Ir(acac)* + O* ⟶ Ir(CH₃C(O)CHC(CH₂)O)* + OH* step on Ir(100), acac: acetylacetonate
functional: optB88-vdW//rev-vdW-DF2
remark: the same calculation in rev-vdW-DF2 missed its lab check
activation barrier from the separately adsorbed reactants: 0.95 eV

Co (space group #194), diffusion of interstitial phosphorus, ferromagnetic, highest-energy saddle for migration confined to the (001) plane, 6-fold Co coordination of P, Co host atoms relaxed
functional: RPBE
vibrational energy ħω of P in the fixed host (lower of two modes across the path): 39 meV
vibrational energy ħω of P in the fixed host (higher of two modes across the path): 71 meV

amorphous Ga-Zn oxide (Ga:Zn = 1:2), Ga atom (neighbours O at 1.83, 1.85, 1.86 and 2.01 Å; nearest metal Zn at 3.15 Å; 3.86 Å from the defect) at an O vacancy (charge +2; the missing O was bonded to 1 Ga and 2 Zn; nearest metals Ga at 1.9 Å, Zn at 2.6 Å, Zn at 3.0 Å, Ga at 3.0 Å and Zn at 3.6 Å)
functional: r2SCAN ΔSCF
remark: not checked against measurements; a learned potential made the glass; without the cell's charged background, about 0.2 eV higher per unit of positive charge
core-level Ga 2p binding-energy shift (relative to its element's mean in the defect-free film): -0.33 eV

amorphous In-Ga-Zn oxide (In:Ga:Zn = 3:2:1), O atom (bonded to 1 In and 2 Ga; 2.65 Å from the defect) at interstitial H (charge +1; as a hydroxyl; nearest metals Ga at 2.2 Å, Ga at 2.4 Å, Zn at 2.5 Å, In at 3.0 Å and In at 3.0 Å)
functional: HSE06 on r2SCAN geometries
remark: such values missed their lab check; a learned potential made the glass
quadrupole coupling C_Q of ¹⁷O: 6.53 MHz

the reaction H2* → 2 H* on Rh(211) precovered with 2.2 (Cp) per nm², 1.78 nm² cell
functional: harmonic transition-state theory on optB88-vdW//rev-vdW-DF2
remark: the same calculation in rev-vdW-DF2 missed its lab check on clean surfaces' barriers; the layer rearranges into a higher form than its reference, and a lower one may exist; it may split as it lands
log10 of the forward rate constant in s⁻¹ (200 °C): 10.2
log10 of the forward rate constant in s⁻¹ (300 °C): 10.8
log10 of the forward rate constant in s⁻¹ (400 °C): 11.3

diamond cubic Si (space group Fd-3m), Ge on Si's site next to S on Si's site, net spin 1 μB at charge +1 and 0 μB at charge 0
functional: hybrid DFT (HSE06)
transition level above valence band (+1/0): 0.96 eV
transition level below conduction band (+1/0): 0.18 eV

SiClI₂ adsorbed on the Si-terminated HfSi(210) surface (b < c < a)
functional: rev-vdW-DF2
remark: this method missed its lab check; some starts fell apart, so it may be short-lived
formation energy (against HCl(g), SiH4(g), HI(g) and H2(g)): -4.60 eV

the aqueous cleavage of the Ge-N bond of GeF3-NHGe(OH)3 (a cluster model of the oxidised surface of a nitride of Ge) by HF with H3O⁺, 3 further explicit waters, etchant at 1 mol/L, its parts already together, an alternative to the lowest path found, associative path
functional: PBE0-D3(BJ)/SMD//B3LYP-D4
remark: this method missed its lab check; rough, as a constrained structure stands in for a saddle
Gibbs energy barrier at 25 °C (largest rise from the reactants or any minimum reached first): 43.3 kJ/mol

bixbyite In₂O₃, Se_O defect, charge +1, spin 1/2, about C1 symmetry, nucleus: O with 4 In at 2.13 to 2.27 Å, 3.19 Å from the atom with the most spin
functional: hybrid DFT (HSE06)
remark: this charge is never the stable one
net p spin on the atom (in its PAW sphere): 0.045 electrons

sulfur-vacancy–oxygen complex near the interface of amorphous-HfO₂-capped monolayer WS₂, 1.5 Å from interface 1, on the WS₂ monolayer side
functional: HISS
remark: one site in one model; not checked against measurements
passivation reaction energy (negative if exothermic) exchanging atoms with O2 molecules (Fermi level at mid-gap of monolayer WS2): -4.44 eV
passivation reaction energy (negative if exothermic) from H2O, releasing H2 (Fermi level at mid-gap of monolayer WS2): -1.68 eV

zinc-blende BN, nearest-neighbor C_B–v_B pair, charge 0, spin 1, about Cs symmetry, nucleus: N with 3 B at 1.51 to 1.52 Å, 2.75 Å from the atom with the most spin, mean of 2 alike
functional: PBEsol on HSE06 geometries
isotropic ¹⁴N hyperfine coupling a: 19.5 MHz
axial ¹⁴N hyperfine coupling b (A∥ = a + 2b): 12.6 MHz
quadrupole coupling eQVzz/h of ¹⁴N: 1.08 MHz
net spin on the atom (in its Voronoi cell): 0.482 electrons

an As vacancy near the interface of HfO2 on Ga-terminated GaAs(001), 4.7 Å into the GaAs from interface 1, the upper cation-terminated (001) face of GaAs against HfO2, at a site bonded to 4 Ga
functional: hybrid DFT (HSE06)
remark: one site in one model
net spin moment (charge state +3): 0.00 μB
shortest distance across the vacancy, Ga-Ga (charge state +3): 4.84 Å

SiC (space group #186), Mo dopant on the Si sublattice at the C core of the 90° Shockley partial on the basal plane, 4H polytype, Burgers vector 1/3⟨1-100⟩, line along ⟨11-20⟩, glide plane (0001), core structure: glide set, with the single-period reconstruction, one defect per 12.3 Å of line
functional: HSE06 on r2SCAN geometries
remark: not checked against measurements
transition level above the bulk valence band (+1/0, in the bulk): 1.19 eV
transition level above the bulk valence band (0/-1, in the bulk): 3.08 eV

H-terminated Ge(001)-(2×1), reaction GeH3SiH3(g) + H* → SiH3* + GeH4(g) (exchange with a surface group; the molecule's Si atom gives one of its own H atoms to the leaving group, and takes the surface's) at a surface Ge atom, A = 2.56 nm² per surface cell
functional: r2SCAN+rVV10
remark: not checked against measurements
adsorption energy before reaction (negative if bound): -0.37 eV
reaction energy (from the separated reactants to the separated products): -0.28 eV
reaction energy (from the separated reactants to the adsorbed products, before desorption): -0.46 eV
desorption energy of the gaseous product: 0.18 eV

ZrO₂(001) (monoclinic, clean surface), ordered monolayer of the thiol C8H18S (R-SH → RS* + H*, R = octyl, H* on a surface anion), molecules packed at 3.73 per nm², 1 to a cell
functional: rev-vdW-DF2
remark: this kind of calculation missed its lab check
monolayer thickness (from the uncoated surface's top atom to the molecules', not counting H): 7.9 Å

NiCl2(10-14) with one added NiCl2 unit, reaction NiI* + Cl* → NiClI(g) at the added Ni atom (originally bonded to 4 Cl), 1.44 nm² cell
functional: RPBE//r2SCAN+rVV10
remark: not checked against measurements; its electronic state is in doubt
desorption energy of the etch product: 0.27 eV

SiCl4 adsorbed on Si-terminated MnP-type RhSi(011) (axes b < a < c) precovered with 3.8 CH2CHCH2 per nm², in-plane cell area 1.58 nm²
functional: optB88-vdW//rev-vdW-DF2
remark: the same calculation in rev-vdW-DF2 missed its lab check on clean surfaces; the layer rearranges into a lower form than its reference
adsorption energy (negative if bound): -0.49 eV
change in adsorption energy from the clean surface (positive if weaker): 0.06 eV

clean RuAl(110), ordered monolayer of the phosphonic acid C18H39O3P (R-PO(OH)2 → RPO3H* + ½ H2, R = octadecyl), molecules packed at 3.99 per nm², 1 to a cell
functional: optB88-vdW on rev-vdW-DF2 geometries
remark: this kind of calculation missed its lab check; r2SCAN+rVV10's magnetism here may be an artefact; such changes were mostly too negative; noisy by about 0.05 eV
change in work function on coating: -1.19 eV

a-In–Ga–Zn–O with cation ratio In:Ga:Zn = 2:1:1, O atom (bonded to 2 In and 1 Ga; to 1 In and 1 Ga without the defect; 3.42 Å from the defect) at an O vacancy (charge 0; the missing O was bonded to 1 In and 2 Ga; nearest metals In at 1.6 Å, Ga at 1.7 Å, Ga at 2.2 Å, Zn at 3.4 Å and Zn at 3.5 Å)
functional: LAK on r2SCAN geometries
remark: such values missed their lab check; a learned potential made the glass
quadrupole coupling C_Q of ¹⁷O: 3.41 MHz

gas-phase formation of WH₃Cl₃ and HCl from WH₂Cl₄ and H₂ by protonolysis
functional: PW6B95-D3(BJ)//ωB97X-D3(BJ)
remark: the same calculation in ωB97M-V missed its lab check on transition metals' reaction enthalpies
reaction enthalpy at 298 K: 36.8 kJ/mol

gaseous InCl2(NEt2), name: dichloro(diethylamido)indium
functional: binary-encounter-Bethe (BEB) theory on G0W0 levels//ωB97X-D3(BJ)
remark: this method missed its lab check
peak total electron-impact ionization cross section: 24.8 Å²

Si2N2O (space group Cmc21), interstitial Sb, in the lowest form on its migration path
functional: DD-r2SCAN
remark: a rival form or path lies close; not checked against measurements
relaxation volume (charge -1, Fermi level at the valence band top): 20.1 Å³
relaxation volume (charge -1, Fermi level at the conduction band bottom): 9.9 Å³

RuTi (space group #221), Oᵢ defect, O incorporated from H₂O with loss of H₂, at its preferred site coordinated to 2 Ru and 4 Ti
functional: RPBE on rescaled r2SCAN geometries
remark: not checked against measurements
solution energy (without zero-point energy): 1.36 eV
solution energy (with zero-point energy from r2SCAN): 1.15 eV

single magnesium adatom at a close-packed step of V(110)
functional: transition-state theory on RPBE with PBEsol's prefactor
remark: the same calculation in r2SCAN+rVV10 missed its lab check on barriers; the prefactor is assumed, and may be tenfold off
rate per path of descending the step by exchange (25 °C): 0.11 s⁻¹
rate per path of descending the step by exchange (100 °C): 47 s⁻¹
rate per path of descending the step by exchange (250 °C): 49000 s⁻¹
rate per path of descending the step by exchange (400 °C): 2.3e+06 s⁻¹